Computed values

1. Ba$_{5}$V$_{5}$O$_{14}$ (No. 164): r²SCAN mass per unit volume 5.57 g/cm3, energy relative to competing phases -4 meV/atom, cohesive energy 6.02 eV atom⁻¹
2. spinel zinc indate (No. 227): r²SCAN mass per unit volume 6.71 g/cm3, energy relative to competing phases 33 meV/atom, cohesive energy 4.28 eV atom⁻¹